magnesium at the Σ9 (114)[1-10] symmetric tilt grain boundary in bcc tungsten, one solute atom per 0.85 nm²; RPBE (remark: the same calculation in r2SCAN missed its lab check); energy change on moving the solute from a substitutional site in bulk W to the most stable segregation site -1.29 eV